DFT results

Task: estimate the r2SCAN+rVV10 on rescaled rev-vdW-DF2 geometries result for Ni/Si-terminated NiSi(111) with one Si atom 2.5 Å below the surface replaced by Sn (lattice parameters b < a < c) (remark: the same calculation in rev-vdW-DF2 missed its lab check on pure metals).
Answer: substitution energy referenced to solid α-Sn and solid Si 1.27 eV and impurity segregation energy, E(this site) − E(same site type 4.9 Å deep) -0.03 eV

Q: What does B2GP-PLYP-D3(BJ)//ωB97X-D3(BJ) give for gaseous VBr4 (name: vanadium tetrabromide) (remark: not checked against measurements; the double hybrid and the other functionals disagree)?
A: The vertical ionization energy is 7.56 eV and the adiabatic ionisation potential (AIP) is 7.67 eV.